DFT results

Calculations on AgC3O5N5 [P21/c] with DFT-r2SCAN yield a crystal density of 2.73 g/cm3, an energy above the lowest-energy combination of other phases of 906 meV atom⁻¹ and an atomisation energy per atom of 4.39 eV/atom.
Calculations on a N₅Ta₄(100) slab [I4/m] with r2SCAN+rVV10 yield a WF of 3.81 eV.
With the study of a defect (r2SCAN+rVV10, against HSE06's band edges), we obtain for P on Se's site in Sc2GeSe4 [Fd-3m] a defect formation energy for a midgap Fermi level, minimized over the allowed atomic chemical potentials of 0.66 eV.
Calculations on spinel CoCr₂O₄ [Fd-3m] with r2SCAN+rVV10 yield a G of 81 GPa and an E of 216 GPa.
Calculations on Ga₂Ni₄Ti₃ [P-3m1] with DFT-r2SCAN yield an enthalpy of formation of -0.50 eV/atom.
With DFT-r2SCAN, we obtain for Fe4Ni5 [I4/mmm] a bulk modulus B of 198 GPa.
Calculations on Ag₂BeS₄Sn [I-42m] with DFT-HSE06 yield a calculated VBM–CBM gap of 1.46 eV.
With B3LYP, we obtain for Ba₈Bi₈In₈O₄₈Sr₇Zr [P1] a mean atomic volume of 15.3 Å3/atom.
Calculations on an interstitial Fe atom (Feᵢ) in Cs₂In₂Sb₃ [P2₁/c] with r2SCAN+rVV10, against HSE06's band edges yield a defect donor level below the conduction band edge of 1.16 eV, an energy of the defect's acceptor level (E_VBM = 0) of 1.06 eV and a deepest defect level measured from the nearest band edge of 0.41 eV.
Calculations on a Hg₅Te₈Tl₂(301) slab [I-4m2] with r2SCAN+rVV10 (remark: perhaps lowered by a distortion) yield a surface energy of 0.34 J/m².
Calculations on an InMg₈(301) slab [I4/mmm] with DFT-r2SCAN yield a surface energy of 0.58 J/m².
With DFT-HSE06, we obtain for Li₃MgMnN₃ [R-3] a calculated minimum direct energy gap of 3.00 eV.
Calculations on Ag₄₀AlAu₁₅ [P1] with DFT-PBEsol yield an enthalpy of formation of -0.04 eV/atom.
With DFT-r2SCAN, we obtain for the (40-1) surface of Fe5Pd7 [C2/m] a surface energy of 1.65 J/m².
With G₀W₀@r2SCAN, we obtain for Al₂AsSb [P-4m2] a calculated G₀W₀ quasiparticle band gap of 1.62 eV.
Calculations on NbV3Se8 [P-6m2] with r2SCAN+rVV10 (remark: the magnetic order is undecided) yield a magnetic moment per atom of 0.16 Bohr magnetons per atom.